Calculated properties

1. 3C-SiC (space group F-43m): PBE+D3 calculated Eg 1.37 eV; vs measured: band gap = 2.36 eV (3C, 298 K)
2. Si3Ge2Sn (space group P3m1): DFT (LDA) calculated Eg 0.00 eV